First-principles data

| formula | symmetry | functional | result | measured |
|---|---|---|---|---|
| tetragonal SrLa2S2F4 | I4/mmm | Boltzmann equation in r2SCAN | share of the lattice thermal conductivity that is tunnelling between modes at 300 K by the Boltzmann equation in r2SCAN 9 %; mean lattice thermal conductivity in r2SCAN at 300 K 3.77 W/(m K); ratio of the best direction's lattice thermal conductivity to the worst's at 300 K by the Boltzmann equation in r2SCAN 1.26; lattice thermal conductivity in its worst direction at 300 K by the Boltzmann equation in r2SCAN 3.21 W/(m K); mean width of the phonons, as a share of their frequency, at 300 K by the Boltzmann equation in r2SCAN 4.1 % | - |
| hexagonal La2Ni3Ru3B4 | P6/mmm | r2SCAN | net moment 0.00 μB/atom | - |
| Th4Si3Te2 | P-3m1 | r2SCAN | net moment 0.00 μB/atom | - |
| orthorhombic Cs2AuP | Cmcm | r2SCAN+rVV10 | lowest optical vibration at Γ 37 cm⁻¹; highest vibration at Γ, with the longitudinal shift 302 cm⁻¹ | - |
| scheelite-type lead molybdate | - | r2SCAN, of the electrons alone, at long wavelengths | refractive index 2.242; birefringence 0.094 | refractive index 2.402 (wulfenite, tetragonal, at 671 nm), size of the birefringence 0.12 (wulfenite, single crystal, at 589 nm) |
| tetragonal LaPdAs2 | P4/nmm | r2SCAN | volume 21.9 Å³/atom | - |
| orthorhombic Al2TeS2 | Cmc21 | r2SCAN+rVV10 | energy of formation -0.97 eV/atom | - |
| CuBe2 | Fd-3m | r2SCAN | phonon-limited resistivity at 300 K along the best direction in r2SCAN 4.78 μΩ cm; ratio of the highest to the lowest resistivity by direction in r2SCAN 1; phonon-limited resistivity at 77 K by Ziman's formula in r2SCAN 0.32 μΩ cm; rise of the phonon-limited resistivity with temperature at 300 K in r2SCAN 0.484 % per K; Drude lifetime of the electrons at 300 K in r2SCAN 29.5 fs; plasma energy in r2SCAN 5.89 eV | - |